r2SCAN+rVV10 predicts that Sr2GeSe4 in Ama2 has an energy given off on taking up O2 of 5.17 eV per molecule and a mass that the first step takes up as O2 of 1.4 %.
DFT-r2SCAN predicts that NaLuP2S6 in P-1 has an energy given off on taking up O2 of 6.29 eV per molecule and a mass that the first step takes up as O2 of 14.2 %.
r2SCAN+rVV10 predicts that HgAs₂ in Pna2₁ (remark: the crystal is unstable) has an energy given off on taking up O2 of 4.44 eV per molecule.
r2SCAN+rVV10 gives Pb₂GeS₄ in P2₁/c (remark: the crystal is unstable) an energy given off on taking up O2 of 4.38 eV per molecule.
r2SCAN+D4 predicts that IrTe2 in P-3m1 (remark: the crystal is unstable) has an energy given off on taking up O2 of 2.86 eV per molecule.
DFT-r2SCAN gives AuLiS in Fddd an energy given off on taking up O2 of 4.84 eV per molecule and a mass that the first step takes up as O2 of 13.6 %.
r2SCAN+rVV10 predicts that In₂Na₅Te₆ in Cmc2₁ has an energy given off on taking up O2 of 4.81 eV per molecule and a mass that the first step takes up as O2 of 5.8 %.
r2SCAN+rVV10 gives SrNaAs in P-62m an energy given off on taking up O2 of 7.79 eV per molecule and a mass that the first step takes up as O2 of 3.4 %.